Q: What does r2SCAN on HSE06 geometries give for the C_N–C_N pair in wurtzite aluminium nitride (No. 186) (charge +1, spin 1/2, about Cs symmetry, nucleus: Al with 2 N at 1.82 Å and 2 C at 1.87 to 1.97 Å, 1.87 Å from the atom with the most spin) (remark: this charge is never the stable one; the isotropic part lacks core polarization)?
A: The isotropic ²⁷Al hyperfine coupling a is -15.3 MHz and the axial ²⁷Al hyperfine coupling b (A∥ = a + 2b) is -0.92 MHz.